First-principles data

[r2SCAN+rVV10] hexagonal GaTe: average electron effective mass = 0.27 m_e
[r2SCAN+rVV10] K4AgPbBi2 in Pma2: average volume per atom = 37.2 Å³ per atom
[r2SCAN+D4] YCuTe2 in P2_1/m, monoclinic: formation energy per atom = -1.04 eV per atom
[rev-vdW-DF2] Cs2NaAlP2 in Ibam, orthorhombic: mass density = 3.66 g/cc, decomposition energy ΔE_d (compound minus competing phases) = -64 meV/atom
[r2SCAN+rVV10] TaTeSe in P3m1, trigonal: spin polarization P of the electric current (P < 0 for minority spin) = 0.0 %, rms Fermi velocity = 4.95 10⁵ m/s, lowest intraband plasma frequency over all polarization directions = 2.27 eV, resistivity scaling figure of merit ρ_0 × λ = 15.2 10⁻¹⁶ Ω m², resistivity × electron MFP, best axis = 11.6 10⁻¹⁶ Ω m², ρλ along the worst axis = 38.5 10⁻¹⁶ Ω m²
[DFT-r2SCAN] Na23Ba6B30 in P4mm, tetragonal: mass density = 2.12 g/cc, decomposition energy ΔE_d (compound minus competing phases) = 48 meV/atom, energy of cohesion = 4.03 eV per atom, D(E_F) = 0.21 per eV per atom
[DFT-r2SCAN] AgGaSiSe4 in I-4, tetragonal: mass density = 4.85 g/cc, decomposition energy ΔE_d (compound minus competing phases) = 2 meV/atom, energy of cohesion = 3.46 eV per atom; vs measured: AgGaSiSe4 (orthorhombic): density 5.003 g/cm³ (180 K, calculated from X-ray cell)
[r2SCAN+rVV10] LiAgAs2Te4 in P2_1/m, monoclinic: formation energy per atom = -0.16 eV per atom
[r2SCAN+rVV10] KCu2TaS4 in Ama2, orthorhombic: average electron effective mass = 2.02 m_e
[DFT-r2SCAN] WP in P-6m2, hexagonal: ρ_el-ph (T = 300 K, lowest-resistivity direction) = 7.54 μΩ·cm, resistivity anisotropy ρ_max/ρ_min = 1.67, ρ_ph(77 K) from Ziman's formula with r2SCAN = 1.30 μΩ·cm, temperature coefficient of resistivity (TCR) due to electron-phonon scattering at 300 K, calculated with r2SCAN = 0.393 % per K, Drude mean free time of electrons at 300 K from the r2SCAN functional = 13.2 fs, unscreened plasma frequency ω_p from the r²SCAN functional = 6.00 eV
[DFT-r2SCAN] CaBeSiO4 in I-4, tetragonal: average volume per atom = 11.5 Å³ per atom
[DFT-PBEsol] Ca2PdH4 in I4/mmm, tetragonal: mass density = 3.76 g/cc, D(E_F) = 0.17 per eV per atom